Simulation summary

When CaScF5 (C2/c) is calculated with r²SCAN, the stiffness matrix element C46 is -9.4 GPa.
We ran r2SCAN+rVV10 on BaBSe3 (C2/m) and found that its real dielectric function ε1(633 nm) is 1.9 and its imaginary permittivity ε″ at 633 nm is 0.46.
We ran r²SCAN on MgAg4Bi (F-43m) and found that its absorptive part of the interband relative permittivity at 0.5 eV is 57, its absorptive part of the interband relative permittivity at 0.75 eV is 25, its absorptive part of the interband relative permittivity at 1 eV is 20, its absorptive part of the interband relative permittivity at 1.25 eV is 26, its absorptive part of the interband relative permittivity at 1.5 eV is 31 and its absorptive part of the interband relative permittivity at 2 eV is 26.
We ran r2SCAN+rVV10 on BaCuSb3 (Cmcm) and found that its average Bader charge of Ba is 1.31 e, its average Bader charge of Cu is -0.10 e and its average Bader charge of Sb is -0.40 e.
When LaPdBi2 (P4/nmm) is calculated with r2SCAN+rVV10, the density of states at the Fermi level is 0.67 per eV per atom.
We ran r²SCAN on ordered Rb0.5Li1.5S (C2/m) and found that its hole eff. mass (7° from c) is 0.89 m0, its hole effective mass along [010] is 3.2 m0 and its mh* (7° from a*) is 9.8 m0.
When Sc2Co12B7 (P-6) is calculated with r²SCAN, the mean atomic volume is 9.4 Å3/atom.
When Ag2Ni2PtO6 (C2/m) is calculated with r2SCAN+U, the average Bader charge of Ag is 0.79 e, the average Bader charge of Ni is 1.35 e, the average Bader charge of Pt is 1.65 e and the average Bader charge of O is -0.99 e.
When LaHf2Ir2 (I4/mmm) is calculated with r²SCAN, the ρλ along the worst axis is 19.6 ×10⁻¹⁶ Ω m².
We ran r2SCAN+U on BaV2SbO8 (P-3) and found that its stiffness matrix element C11 is 49.9 GPa, its stiffness matrix element C12 is 5.7 GPa, its stiffness matrix element C13 is 24.5 GPa, its stiffness matrix element C33 is 81.4 GPa, its stiffness matrix element C44 is 30.7 GPa and its stiffness matrix element C14 is 1.5 GPa.
We ran r²SCAN on LaY5Ag4 (P4/mmm) and found that its absorptive part of the interband relative permittivity at 3 eV is 6.1 and its absorptive part of the interband relative permittivity at 5 eV is 4.2.
We ran r²SCAN on CaLaPt8Ga2 (P6/mmm) and found that its calcium electric field gradient (Vzz) is 0.52 ×10²¹ V/m², its EFG asymmetry parameter η at the Ca site is 0.00, its Ca quadrupolar coupling magnitude is 0.518 MHz, its Ca NQR frequency ν_NQR (highest line) is 0.111 MHz, its lanthanum electric field gradient (Vzz) is 12.2 ×10²¹ V/m² and its EFG asymmetry parameter η at the La site is 0.00.
We ran r²SCAN on Ta2Mo4Ga3C3 (C2/c) and found that its tantalum electric field gradient (Vzz) is 5.75 ×10²¹ V/m², its EFG asymmetry parameter η at the Ta site is 0.19, its Ta quadrupolar coupling magnitude is 441 MHz and its Ta NQR frequency ν_NQR (highest line) is 94.1 MHz.
When Ti2NbZnN (P4/mmm) is calculated with r²SCAN, the density of states at the Fermi level is 0.28 per eV per atom.
When BaRh2Ga2 (I4/mmm) is calculated with r²SCAN, the unscreened Drude plasma frequency ħω_p is 2.76 eV, the energy of the lowest plasmon mode is 11.76 eV, the plasmonic quality factor −ε1/ε2 at 633 nm is 0.24, the solar absorptance of an opaque sample is 43 %, the visible transmittance T_vis at a film thickness of 10 nm is 31 % and the width of the hyperbolic region is 0.00 eV.
We ran r²SCAN on Eu2OCl3 (C2/m) and found that its calculated total gap width in the non-metallic spin channel is 4.77 eV.